Calculated properties

Formula; Symmetry; Case; Method; Remark; Result
Ba2Zr6O13 (010); C2/m; Ba2Zr6O13-terminated, with Ba2Zr6O13 beneath; r2SCAN; -; work function 1.73 eV
TbBi2O4Br; P4/mmm; (114) surface, ending in BiO2 over TbBr; r2SCAN; -; "change in distance of the outermost Bi atoms from the slab midplane on relaxation 0.01 angstrom; change in distance of the outermost O atoms from the slab midplane on relaxation -0.13 angstrom"
C12H24INaO6 (11-20); R-3; terminated by a half layer of H6C2, with C beneath, from the bulk band edges; r2SCAN+rVV10; -; ionization energy 4.43 eV
Bi7Nb3O18; P1; Nb vacancy, site 1a at 0.43 0.96 0.41; r2SCAN with HSE06 band edges; further charges may be stable; "ZPL of the conduction-band-to-defect transition (initial charge state -1) 1.99 eV; lattice relaxation energy for electron capture by the -1 charge state 1.38 eV; average phonon energy for electron capture in charge state -1 73 meV; classical barrier for electron capture by multiphonon emission at a center of charge -1 0.07 eV"
Ti8AlC4; I4/m; isolated Si impurity; r2SCAN; it replaces Al; "solution energy at the solubility limit 1.07 eV; volume difference relative to the pure host -3.7 Å³ per solute atom"
NaDySe2; R-3m; dysprosium self-interstitial; r2SCAN+rVV10 with HSE06 band edges; further charges may be stable; "number of unpaired non-4f electrons (q = +3) 0.00; number of unpaired non-4f electrons (q = +2) 1; number of unpaired non-4f electrons (q = +1) 0.00"
TlCl2 (001); I41/a; Cl-terminated, with Tl beneath; r2SCAN+rVV10; -; change in distance of the outermost Cl atoms from the slab midplane on relaxation -0.04 angstrom
LuIr3B2; P6/mmm; (11-21) surface, ending in Ir over LuIr2B2 and, on the other side, ending in LuIr2B2 over Ir; r2SCAN; -; "average surface energy of the two slab faces 2.03 J/m²; tensile surface stress averaged over both faces and all in-plane directions 3.5 N/m"
SrS3 (strontium trisulfide); Aea2; (100) surface, S-terminated, with SrS beneath, from the bulk band edges; r2SCAN+rVV10; -; EA 3.24 eV
CaYCuTe3; P21/m; (10-1) surface, ending in Ca over Te; r2SCAN+rVV10; -; specific surface energy 0.48 J/m²
Mg2ZrO4; C2/m; (100) surface, ending in O over Mg; r2SCAN; -; half the trace of the surface stress tensor (tensile positive) 0.1 N/m
TlBaVO4 (100); Pnma; Tl-terminated, with 3 O (out of VO3), V (out of VO3) and Ba2O2 beneath, from the bulk band edges; HSE06; -; EA 2.25 eV
Ca2Ir3O8 (01-12); R-3m; terminated by a half layer of Ir, with O beneath; r2SCAN; -; change in distance of the outermost Ir atoms from the slab midplane on relaxation -0.29 angstrom
Na6MgS4; P63mc; substitutional vanadium on the magnesium site; r2SCAN with HSE06 band edges; -; full width at half maximum of the emission band at 300 K for hole capture at charge 0 0.49 eV
K2TiO3 (potassium metatitanate); Cmcm; substitutional aluminum on the titanium site; HSE06; -; "(0/+1) charge transition level above the VBM 1.23 eV; (0/+1) charge transition level below the CBM 3.96 eV; (-1/0) charge transition level above the VBM 1.52 eV; (-1/0) charge transition level below the CBM 3.67 eV"
Hf2N2S; P-3m1; S on N's site; r2SCAN with HSE06 band edges; -; "(0/+1) charge transition level above the VBM 1.75 eV; (0/+1) charge transition level below the CBM 0.01 eV"